Computed values

CaOsBr6 (space group C2/m, #12) / r2SCAN+rVV10 shifted to the HSE06 gap / refractive index along the b axis at 589 nm: 2.20 / n (λ = 589 nm, E at 51° to c): 2.20 / refractive index at 589 nm in a direction 30° from the a axis: 2.33
GdRhZn (space group Pnma) / r2SCAN / gadolinium 5d occupation number per atom: 2.3 / band center ε_5d − E_F of occupied Gd states: -2.48 eV / gadolinium 4f occupation number per atom: 7.1 / band center ε_4f − E_F of occupied Gd states: -5.07 eV / rhodium 4d occupation number per atom: 8.6 / band center ε_4d − E_F of occupied Rh states: -2.34 eV
Sc2TaIr9 (space group P4/mmm, #123) / r2SCAN / imaginary part of the dielectric constant due to interband transitions at 0.5 eV: 70 / imaginary part of the dielectric constant due to interband transitions at 0.75 eV: 45 / imaginary part of the dielectric constant due to interband transitions at 1 eV: 44 / imaginary part of the dielectric constant due to interband transitions at 1.25 eV: 44 / imaginary part of the dielectric constant due to interband transitions at 1.5 eV: 26 / imaginary part of the dielectric constant due to interband transitions at 2 eV: 25
MgGeP (space group R-3m) / r2SCAN / B_0: 60 GPa